Formula; Symmetry; System; Method; Remark; Result; expt.
vanadium dioxide; I4/m; P = 5 GPa; HSE03; -; largest spin moment on one atom 0.786 μB; -
La2Mn2O7; Fd-3m; -; HSE03; -; largest spin moment on one atom 2.745 μB; -
Co2MoSi3; Pmc21; -; GGA-PBE; -; largest spin moment on one atom 0.360 μB; -
In3MnO8Sr2; P2_1; -; r²SCAN; -; largest spin moment on one atom 3.660 μB; -
CdEuP2Zn; P3m1; +1.5% biaxial strain parallel to (11-20); GGA-PBEsol; -; "largest spin moment on one atom 6.562 μB; energy relative to the unstrained cell 3.487 meV/atom; mean in-plane stress, positive in tension 1.885 GPa"; -
CrNa2O7V2; P-42_1m; -; PBE+U; -; largest spin moment on one atom 3.610 μB; -
F11NaTi2V; C2/m; -; PBE+U; -; largest spin moment on one atom 2.610 μB; -
MoSe4V; P-6m2; -; r²SCAN+rVV10; -; largest spin moment on one atom 1.119 μB; -
MnSe; R-3m; -1% biaxial strain in the (0001) plane; vdW-DF; -; largest spin moment on one atom 4.337 μB; -
O6Pb2TaTi; P4/mmm; -; GGA-PBE; doubtful; largest spin moment on one atom 0.141 μB; -
TaCrCu6; P21/m; -; GGA-PBE; -; largest spin moment on one atom 3.210 μB; -
copper(I) fluoride; I4/mmm; -; HSE; -; largest spin moment on one atom 0.001 μB; -
AgCrSSe; R3m; at 3 GPa; PBEsol+U; -; largest spin moment on one atom 3.133 μB; -
Al2CoCrO6; R3; -; r²SCAN; -; largest spin moment on one atom 2.870 μB; -
Cs2Fe2O13Ta4; C2/m; -; PBE+U; -; largest spin moment on one atom 3.750 μB; -
Li6MnCl8; Fm-3m; -; PBE+U; -; largest spin moment on one atom 4.638 μB; -
CuLi4NiO4; Aea2; -; PBE+U; -; largest spin moment on one atom 1.920 μB; -
CrK7Sb4; Pmn2_1; -; GGA-PBE; -; largest spin moment on one atom 2.420 μB; -
TiVO3; R3c; at 5 GPa; r²SCAN; -; largest spin moment on one atom 2.099 μB; -
Co3F8Zn; P2/m; +3% uniaxial deformation along [010]; HSE03; -; largest spin moment on one atom 2.797 μB; -
CdCuMnO4; Cmcm; -; r²SCAN; -; largest spin moment on one atom 2.550 μB; -
CsLuMn2O6; P-6m2; -; SCAN; -; largest spin moment on one atom 2.704 μB; -
AsFeZr; Pnma; -; GGA-PBE; -; largest spin moment on one atom 0.550 μB; -
calcium ferrite; I4_1/amd; -; AM05; -; largest spin moment on one atom 3.447 μB; CaFe2O4 (Pnma): ordered moment = 4 μB (for Fe, 4.2 K)